Calculated properties

Crystal  System  Functional  Remark  Shortest bond length Al-O [Å]  Longest bond length Al-O [Å]  Bond length Al-N (to the adsorbate) [Å]
bare, unpassivated (0001) surface of the α polymorph of Al2O3  surface Al atom (bonded to 3 O, and to N of the adsorbate; 0.5 Å above the adsorbate-free surface's top heavy atom) beside the adsorbed product of the step SiMe3(NMe2) → SiMe3* + NMe2*, θ = 0.73 nm⁻²  r2SCAN+rVV10  the product may have lower forms  1.75  1.78  1.82